Computed values

r2SCAN+rVV10 gives the (110) surface plane of cubic dipotassium hexabromoplatinate (terminated by 2 Br over K2PtBr2, from the bulk band edges) an electron affinity (EA) of 5.65 eV.

HSE06 gives an O-for-F substitution (OF) in orthorhombic lithium aluminum hexafluoride (4a site at (0.01, 0.41, 0.66)) a (0/+) level relative to the valence band maximum of 1.97 eV, a (0/+) level's depth below the conduction band minimum of 8.73 eV, a (−/0) level relative to the valence band maximum of 4.46 eV and a (−/0) level's depth below the conduction band minimum of 6.24 eV.

r2SCAN+rVV10 predicts that the (010) surface of Zn2MnTe3 (Cc) (ending in ZnMnTe2 over Zn2Te2, from the bulk band edges) has an ionization energy of 5.50 eV.

HSE06 predicts that the (110) surface of LiScSi2O6 (C2/c) (ending in O over Sc, from the bulk band edges) has an electron affinity (EA) of 1.63 eV.